Computed values

DFT (r2SCAN) predicts that LuCuSn (P63mc) has a mean Bader basin volume (Lu) of 15.6 Å³, a mean Bader basin volume (Cu) of 17.8 Å³ and a mean Bader basin volume (Sn) of 27.8 Å³.
DFT (r2SCAN) gives TiTaFe2 (Fm-3m) a mean Bader basin volume (Ti) of 9.6 Å³, a mean Bader basin volume (Ta) of 15.2 Å³ and a mean Bader basin volume (Fe) of 15.1 Å³.